Computed values

Formula  Symmetry  System  Functional  Remark  Result
monoclinic (P21/c) Hf0.5Zr0.5O2 with La on 12.5% of the cation sites and compensating vacancies on 3.12% of the O sites  -  clamped to the polar phase's (001) plane at 0% biaxial strain, in its own lowest orientation, one quasi-random Hf14Zr14La4O62 cell  r2SCAN+rVV10  -  effective coordination number of lanthanum 6.6; average bond length lav of La 2.394 Å; effective coordination number of hafnium 6.4; average bond length lav of Hf 2.120 Å; effective coordination number of zirconium 6.5; average bond length lav of Zr 2.137 Å
Re2Al  I4/mmm  Re vacancy  PBEsol + dilute-defect thermodynamics  not checked against measurements  low-temperature effective formation energy at exact stoichiometry 2.74 eV
gas-phase formation of GeH3Cl and SiH3Cl from GeH4 and SiH2Cl2 via ligand exchange  -  -  ωB97M-V//ωB97X-D3(BJ)  -  κ_Eck at 100 °C for the highest-lying TS 1; κ_Eck at 200 °C for the highest-lying TS 1; κ_Eck at 300 °C for the highest-lying TS 1; κ_Eck at 400 °C for the highest-lying TS 1
OH-terminated m-HfO2(-111) (terminal OH: 2.3 nm⁻², bridging OH: 2.3 nm⁻²)  -  C atom (bonded to 2 H and 2 C; one of 2 alike) of intact adsorbed trimethyl(pyrrolidino)silane, coverage 0.76 per nm²  HSE06 ΔSCF on r2SCAN+rVV10 geometries  not checked against measurements  core-level C 1s binding-energy shift (relative to C bonded to 2 H and 2 C in gaseous SiMe3(NC4H8)) -0.37 eV
gas-phase reaction HfCp2Cl2 + cyclo[NHSiH2NHSiH2] → Hf(NHSiH2NHSiH2Cl)Cp2Cl  -  second reactant: a molecular model of a silazane ring of two Si; surface modeled: silicon nitride  transition-state theory with Eckart tunneling on r2SCAN-D4//ωB97X-D3(BJ)  not checked against measurements; a structure keeps a stray imaginary mode  log₁₀ of the rate coefficient in cm³ molecule⁻¹ s⁻¹ at 100 °C in the high-pressure limit -19.7; log₁₀ of the rate coefficient in cm³ molecule⁻¹ s⁻¹ at 200 °C in the high-pressure limit -19.0; log₁₀ of the rate coefficient in cm³ molecule⁻¹ s⁻¹ at 300 °C in the high-pressure limit -18.6; log₁₀ of the rate coefficient in cm³ molecule⁻¹ s⁻¹ at 400 °C in the high-pressure limit -18.2
gas-phase dissociation MoCl2(PMe3) → MoCl(PMe3) + Cl  -  -  B2GP-PLYP-D3(BJ)//ωB97X-D3(BJ)  not checked against measurements  bond cleavage energy at 0 K 4.10 eV
amorphous InGaZnO4 cooled from the melt at 270 K/ps  -  O atom (bonded to 1 In and 2 Zn; to 1 In, 1 Ga and 2 Zn without the defect; 2.59 Å from the defect) at an O vacancy holding one H (charge +1; as H on metal; the missing O was bonded to 2 In, 1 Ga and 1 Zn; nearest metals Ga at 1.8 Å, Zn at 2.2 Å, In at 2.6 Å, In at 2.8 Å and Ga at 3.3 Å)  HSE06 on r2SCAN geometries  such values missed their lab check; a learned potential made the glass  C_Q(¹⁷O) 4.50 MHz
single gas-phase pair of neutral Ba and Au atoms  -  lowest electronic state found, spin-unrestricted  scalar-relativistic MP2  unlike r2SCAN's  net number of unpaired electrons at 0.45 Å 1
bare silicon (001) wafer surface, 2×1 reconstructed  -  reaction SiH3Cl(g) → SiH2Cl* + H* (dissociative adsorption) at neighbouring atoms of two dimers in one row (bare Ge and bare Ge), 2.36 nm² cell  r2SCAN+rVV10  not checked against measurements  E_ads of the unreacted molecule (negative = bound) -0.38 eV
TiSi2(001) (Strukturbericht C54, clean surface)  -  N atom (in C2H6N; bonded to 2 C, and to Ti of the surface) of reacted Ta(NMe2)5 (split into C8H24N4Ta (on Si and Ti) and C2H6N (on Ti)), coverage 0.64 per nm²  RPBE ΔSCF on r2SCAN+rVV10 geometries  not checked against measurements; the thin slab distorts; the surface is metastable, as it has a lower form; other products may be lower  ΔBE(N 1s) vs. the mean BE of inequivalent N atoms bonded to 2 C and Ta in Ta(NMe2)5(g), after adding the work function Φ of the adsorbate-free surface -1.49 eV
amorphous WO3 with an OH density of 4.1 nm⁻², as a model of native W oxide  -  inhibitor layer of ethanol (bound by EtOH + OH* → C2H5O* + H2O), 1.46 nm² cell  HSE06-D3(BJ)//r2SCAN+rVV10  r2SCAN+rVV10 missed its lab check on layers' densities and losses; another form might fill its gaps; one patch of a glass that a learned potential made; this layer may not form  coverage-dependent reaction energy per added molecule (2.7 to 3.4 molecules per nm²) 0.01 eV; coverage-dependent reaction energy per added molecule (3.4 to 4.1 molecules per nm²) 0.37 eV
aluminum nitride  -  Zn–H complex (Zn_Al–H_i), charge 0, atom: N with 3 Al at 1.85 to 1.88 Å and 1 Zn at 1.94 Å, 1.9 Å from the defect  HSE06 ΔSCF on r2SCAN geometries  such values missed their lab check  binding-energy shift of the N 1s photoemission peak from its position in the defect-free material -0.33 eV
amorphous SiO2 with 4.1 OH per nm²  -  reaction W(CO)6 → W(CO)5* + CO at a full inhibitor layer of (dimethylamino)trimethylsilane (bound by SiMe3(NMe2) + H* → SiC3H9* + C2H7N; 2.8 per nm²), less one molecule per cell,, 1.45 nm² cell, gas at 10 Pa  transition-state theory on HSE06-D3(BJ)//r2SCAN+rVV10  not checked against measurements; one patch of a glass that a learned potential made; the slab has a lower form; with estimated vibrations  log10 of the net rate per site in s⁻¹ at 150 °C, ignoring competing reactions -13.3; log10 of the net rate per site in s⁻¹ at 250 °C, ignoring competing reactions -10.9; log10 of the net rate per site in s⁻¹ at 350 °C, ignoring competing reactions -9.2
gas-phase reaction Al(CH3CH(CH2)CH3)I2 → AlHI2 + CH3C(CH2)CH3  -  -  RPBE//PBE0-D3(BJ)  the same calculation in ωB97M-V missed its lab check on main-group barriers  activation enthalpy at 298 K (one step) 102.4 kJ/mol
calcium- and zirconium-codoped wurtzite GaN, with 4.17% and 4.17% of cation sites occupied, respectively  -  stress-free, one quasi-random Ga44Ca2Zr2N48 cell  DFT (LDA)  not checked against measurements  kt² 3.1 %
amorphous indium zinc oxide with an atomic In:Zn ratio of 1:2  -  O atom (bonded to 2 In and 2 Zn at 2.01 to 2.23 Å), defect-free, quenched sample 2  r2SCAN with semicore states  such values missed their lab check; a learned potential made the glass  C_Q(¹⁷O) 6.32 MHz